First-principles data

GaH(OH)⁺ + H + 2e⁻ channel in electron ionization of gaseous GaH$_2$(OH)
functional: r²SCAN-D4//ωB97X-D3(BJ)
remark: not checked against measurements
thermodynamic threshold (T = 0 K): 10.64 eV

2-atom Ru cluster on the β-Si$_3$N$_4$(10$\bar{1}$0) surface with NH$_2$ and NH groups at 4.5 and 4.5 per nm², respectively, before reaction with the surface
functional: rev-vdW-DF2
remark: the same calculation in r2SCAN+rVV10 missed its lab check; may include a change of the surface itself; a lower flat form between the capping groups may have been missed
energy of the heaped or upright form less the flat-lying form: 0.05 eV

InGaZnO$_4$ in a low-density amorphous state at 5.24 g/cm³, O atom (bonded to 1 In, 1 Ga and 1 Zn; 3.53 Å from the defect) at an O vacancy (charge 0; the missing O was bonded to 1 In, 1 Ga and 1 Zn; nearest metals In at 1.4 Å, Ga at 1.4 Å, Zn at 2.6 Å, Zn at 3.4 Å and Zn at 3.5 Å)
functional: HSE06 on r²SCAN geometries
remark: such values missed their lab check; a learned potential made the glass
¹⁷O quadrupole coupling constant (C_Q): 5.14 MHz

amorphous In-Ga-Zn oxide (In:Ga:Zn = 10:1:1), In atom (bonded to 6 O at 2.11 to 2.26 Å), defect-free, quenched sample 2
functional: r²SCAN with semicore states
remark: such values missed their lab check, which had only other elements; a learned potential made the glass
¹¹⁵In quadrupolar coupling constant C_Q: -132 MHz

the reaction COOH* → CO2* + H* on Co/Si-terminated CoSi2(110)
functional: optB88-vdW//rev-vdW-DF2
remark: not checked against measurements
Δ$_r$E for separately adsorbed species: -0.03 eV

N on O's site in amorphous In-Ga-Zn oxide (In:Ga:Zn = 3:1:2), charge +1, as N bonded to an O, with O bonded to Zn at 2.12 Å, Zn at 2.19 Å, In at 2.23 Å, and N bonded to Ga at 2.00 Å, In at 2.12 Å, In at 2.28 Å
functional: DFT (r2SCAN)
remark: a learned potential made the glass
d_O-N: 1.518 Å
harmonic frequency of the defect's highest localized mode with the host clamped: 780 cm-1
Bader partial charge on that oxygen: -0.88 e
Bader partial charge on that nitrogen: -0.91 e

amorphous SiO$_2$ with a surface OH density of 4.1 nm⁻², etch step (*O)Si(OH)3 + H3PO4(g) → *OH + Si(OH)3(OPO(OH)2)(g) (H3PO4 breaking the last Si-O back bond; once the site has reacted with 2 H2O), reaction site: Si, initial bonds to O: 1.61, 1.61, 1.63 and 1.65 Å, bond broken: 1.63 Å, cell area: 1.45 nm²
functional: transition-state theory on rev-vdW-DF2//r²SCAN+rVV10
remark: r2SCAN+rVV10 missed its lab check on barriers; a higher saddle may lie on the way; one patch of a glass that a learned potential made; one site of one small amorphous model; the products lie above the transition state; the surface is metastable, as it has a lower form
log10(r/s⁻¹) for barrier crossing per vacant site from the gas at 1 Torr and 600 °C: -4.8
log10 of the rate constant in s⁻¹ for reaction from the adsorbed state at 25 °C: -20.2
log10 of the rate constant in s⁻¹ for reaction from the adsorbed state at 250 °C: -6.9
log10 of the rate constant in s⁻¹ for reaction from the adsorbed state at 600 °C: 0.1

atomic Cl on the Ni/Si-terminated NiSi(010) surface, axes b < a < c, 1.7 Cl atoms/nm², most stable site
functional: RPBE on rescaled rev-vdW-DF2 geometries
remark: the same calculation in rev-vdW-DF2 missed its lab check on pure metals
adsorption energy (Cl taken from gaseous HCl minus ½ H2, negative if exothermic): -0.99 eV

gaseous SiMe2(OMe), name: methoxodimethylsilicon
functional: ωB97X-D3(BJ)
highest Hirshfeld-integrated spin density on a single methyl ligand: 0.10
Hirshfeld spin on the OMe ligand: 0.10

the reaction Mo(NH3)Cl5* → Mo(NH3)Cl4* + Cl* on Mo/N-terminated β-Mo2N(001)
functional: RPBE//rev-vdW-DF2
remark: further bonds break past the saddle
reaction barrier measured from the adsorbed reactant: 0.90 eV

the reaction CH3C(C)CHCCH3* → CH3C(C)CHCCH2* + H* on Ru(0001)
functional: RPBE//rev-vdW-DF2
remark: not checked against measurements
Δ$_r$E for separately adsorbed species: -0.20 eV

HfCl$_4$ on AlN(10$\bar{1}$0) with OH on all top Al sites and H on all top N sites, one per site, molecular adsorption, coverage 1.08 nm⁻²
functional: HSE06-D3//r²SCAN+rVV10
remark: not checked against measurements; the surface is metastable, as it has a lower form
E$_{slab}$+ads − E$_{slab}$ − E$_{ads}$,free: -2.59 eV

the gas-phase reaction Ca(OtBu)2 → Ca(OtBu) + OtBu
functional: a collision-limit estimate on PBE0-D3(BJ)
remark: not checked against measurements
log10 of the upper-bound first-order rate constant (s⁻¹) in the high-pressure limit at 200 °C: -24.0
log10 of the upper-bound first-order rate constant (s⁻¹) in the high-pressure limit at 300 °C: -16.6
log10 of the upper-bound first-order rate constant (s⁻¹) in the high-pressure limit at 400 °C: -11.4

one Cd atom on free-standing monolayer 1H-TaS2 with two S vacancies, one in each face and as close as they can be
functional: r²SCAN+rVV10 on rev-vdW-DF2 geometries
remark: not checked against measurements; noisy, as this method makes the sheet falsely magnetic
E$_b$ for penetration through the sheet, from the landing site: 2.31 eV

free-standing 1T-HfSe$_2$ monolayer with C at the Se site
functional: hybrid DFT (HSE06)
remark: depends on the cell's size; a charge is only barely stable; such values missed their lab check
ε(+/0) − E$_v$: 0.05 eV
E$_c$ − ε(+/0): 1.31 eV
(+1/0) transition level referenced to vacuum: -6.08 eV

interstitial O in the subsurface of Al-terminated Al$_3$Ta(110), O coverage 10.0 atoms/nm² (7 per cell), most weakly bound atom at its most stable subsurface site within 2.15 Å of the surface, the rest staying adsorbed
functional: RPBE on rescaled rev-vdW-DF2 geometries
remark: the same calculation in rev-vdW-DF2 missed its lab check on pure metals; metastable, as a structure with another adatom moved lies over 1 eV lower; reference state: metastable, as a structure with one of the layer's atoms under the surface lies lower
relative energy vs. surface O: 0.17 eV